DFT results

Cd₂HgS₂Se(112̄0) (P3m1, No. 156), slab thickness = 8.5 Å by HSE06@PBE => conduction band minimum below the vacuum level 4.4 eV
ordered PbS₀.₅Se₀.₅(112̄0) (R3̄m, No. 166), slab thickness = 10.6 Å by r²SCAN => ionization energy 4.5 eV
HfZrSi₂O₈ (C2/m, No. 12) by BLYP => calculated max. energy gap near EF 2.569 eV, calculated gap between the highest occupied and lowest unoccupied levels 2.569 eV
rock-salt HfN (Fm-3m), O substituting for N, 1 in 16 by vdW-DF-cx => density of states N(E) averaged over approximately EF ± 0.4 eV 0.291 states/eV per atom